Simulation summary

According to r²SCAN, a neutral Cl antisite on the As site in tetragonal Ca3AsClBr2 in No. 123 (28-atom cell) has an average outward displacement of the defect's nearest neighbors of 0.133 Å and a maximum atomic displacement in the host lattice of 0.162 Å. According to r²SCAN, a neutral Au antisite on the In site (4-fold site) in trigonal Sn3Au3CuIn2 in No. 156 (36-atom cell) has an average outward displacement of the defect's nearest neighbors of 0.035 Å and a maximum atomic displacement in the host lattice of 0.128 Å.